Computed values

formula, symmetry, system, theory, remark, bulk modulus [GPa]
ordered Hg0.4Cd0.6Se0.8Te0.2, "Imm2, #44", -, Stillinger-Weber (force field), -, 50
Be2Zn3SSe4, "I-4m2, #119", -, optPBE-vdW, -, 65
CoNi3, "I4/mmm, #139", -, PET-OMat-S (machine-learned potential), -, 192
Sc4LiAg3, "P4/mmm, #123", -, r²SCAN, -, 66
GeTeS4, "P2/m, #10", on the lattice of SnTeS4, rev-vdW-DF2, -, 22
ScRh4In3, Pmmm, -, PET-OMat-S (machine-learned potential), -, 145
CaAgSe2, "P4/mmm, #123", -, SevenNet-l3i5 (machine-learned potential), -, 59
Rb2SiAsP, "Ima2, #46", -, PET-OMAD-S (machine-learned potential), -, 21
VRuCoIn, "P4mm, #99", -, PET-OMat-S (machine-learned potential), -, 167
MoCo4Ga3, "P4/mmm, #123", -, r²SCAN, -, 223
MgSc2SiN4, "I-42m, #121", on the lattice of MgGa2SiN4, r²SCAN, -, 241
PtPd2Tl, P4/mmm, -, PET-OMat-S (machine-learned potential), -, 145
ordered CuBS1.5Se0.5, "C2, #5", C2 order with 42% unlike pairs, PET-OMAD-S (machine-learned potential), -, 115
ordered Ga0.2Al0.8P, "I-4m2, #119", on the lattice of GaAl4As5, MACE-MPA-0 (machine-learned potential), -, 55
YCrB4, "Cmmm, #65", -, PET-OMat-S (machine-learned potential), -, 208
Y2Ru3RhB4C2, "C222, #21", -, MACE-MPA-0 (machine-learned potential), -, 196
Ta2TiSiC4, P3m1, -, GGA-PBEsol, -, 200
K2PdS2, "Cmc21, #36", -, PET-OMAD-S (machine-learned potential), -, 34
MoIr7, P-6m2, on the lattice of MoCo7, PET-OMat-S (machine-learned potential), -, 1090
CaPdAu, "Imma, #74", -, GGA-PBEsol, -, 106
Zr2NbMo3, "R-3m, #166", -, r²SCAN, -, 182
ZrNb4N5, C2/m, -, PET-OMat-S (machine-learned potential), -, 266
In3Au2Co2Sb3, "P3m1, #156", -, PET-OMat-S (machine-learned potential), -, 74
ordered Cd0.25Zn0.75S0.75Se0.25, "P3m1, #156", -, Stillinger-Weber (force field), -, 82
SnGe7, P-4m2, -, r²SCAN, -, 66
Au5SnAs2, Immm, -, MACE-MPA-0 (machine-learned potential), doubtful: it relaxed to a cell whose proportions differ from the given one's by over 8%, 86
TaV2C2, "R-3m, #166", -, PET-MAD-S 1.6 (machine-learned potential), -, 232
BaMgAg5P2, "P4/mmm, #123", -, MACE-MPA-0 (machine-learned potential), -, 67
ordered Cd0.25Hg0.75Se, "R3m, #160", -, Stillinger-Weber (force field), -, 52
Lu3InN2, "P63/mmc, #194", -, PET-OMat-S (machine-learned potential), -, 107
TaPd2Au, "I4/mmm, #139", on the lattice of TaPd2Cu, GGA-PBEsol, -, 343
Pt2Ag3, "I4/mmm, #139", -, MACE-MPA-0 (machine-learned potential), -, 126